| Crystal | Space group | Case | Functional | Calculated minimum direct band gap [eV] |
|---|---|---|---|---|
| strontium calcium fluoride (SrCaF4) | I4_1/amd, no. 141 | - | vdW-DF2 | 6.517 |
| indium gallium phosphide (InGa4P5) | R3m, no. 160 | at the lattice parameters of InGa4As5 | HSE06 | 1.286 |
| Sr6SnS8 | Fm-3m | on the lattice of Ca6SnS8 | HSE06 | 1.984 |
| Mg3Zn4S5Se2 | R3m, no. 160 | - | HSE06 | 2.953 |